Simulation summary

rev-vdW-DF2 run on amorphous SiO2 with 4.1 OH per nm², band of the bend of OH bonded to Si (the highest in wavenumber of 3 such; one mode per cell) at the reacting site after the step O-H* + SiMe3Cl → O-SiMe3* + HCl, 1.5 nm² cell (remark: such values missed their lab check in r2SCAN+rVV10; one small patch, and a learned potential made the glass; the product may have lower forms) finished: harmonic wavenumber = 1150 cm-1
ωB97X-D3(BJ) run on gaseous MoO2(NHSi(NH2)3)Br finished: dipole moment = 6.57 D
DFT-r2SCAN run on an extra H atom in amorphous W2N, in one cell, at the most stable site, with nearby atoms N 1.02, N 2.17, N 2.42 Å away, without zero-point energy (remark: not checked against measurements; the glass itself settled at a site, which makes this unsure; a learned potential made the glass) finished: solution energy at the most stable site (per atom, from H2 gas) = -0.48 eV
ωB97M-V//r2SCAN+rVV10 run on a-Al2O3 with a surface OH coverage of 7.2 per nm², reaction OH* + OctSH → C8H17S* + H2O (OctSH = 1-octanethiol), 2.22 nm² periodic slab model (remark: r2SCAN+rVV10 missed its lab check on barriers; a lower path may exist; one patch of a glass that a learned potential made; the slab has a lower form) finished: activation barrier (from the adsorbed state) = 1.26 eV, transition-state energy (relative to the separated reactants) = -0.12 eV
r2SCAN-D4/SMD//B3LYP-D4 with no outer waters and a literature proton hydration energy run on aqueous deprotonation reaction [Zn(C2H7O7P2)(H2O)4]⁺ → [Zn(C2H6O7P2)(H2O)4] + H⁺, ligand, in any protonation state: 1-hydroxyethane-1,1-diphosphonate (remark: the same calculation in ωB97M-V/SMD missed its lab check; the method's mean absolute error on like measurements is 4.0 log units) finished: pKa at 25 °C = -0.8
optB88-vdW//rev-vdW-DF2 run on loss of one H atom from adsorbed CH2CCC to the Ru(0001) surface, leaving CHCCC* and H* (remark: the same calculation in rev-vdW-DF2 missed its lab check) finished: activation barrier from the adsorbed reactant = 0.71 eV
rev-vdW-DF2//r2SCAN+rVV10 run on amorphous Si3N4 with 4.3 NH2 and 4.3 NH per nm², etch step (*N)3SiF + HF(g) + H2O(g) → (*N)2SiF2 + *NH + H2O(g) (HF breaking the Si-N back bond, with H2O as the proton's relay), at a site where one Si atom starts bonded to F at 1.59, N at 1.73, N at 1.76, N at 1.78 Å, 1.16 nm² cell (remark: not checked against measurements; its edge-sharing tetrahedra may be unusually reactive; one patch of a glass that a learned potential made; one site of one small amorphous model; the surface is metastable, as it has a lower form) finished: reaction energy (from the separated reactants to the separated products) = -0.25 eV
RPBE//rev-vdW-DF2 run on the reaction CH2C(CH2)OH* → CH2C(CH2)O* + H* on Ir(111) finished: activation barrier from the adsorbed reactant = 0.58 eV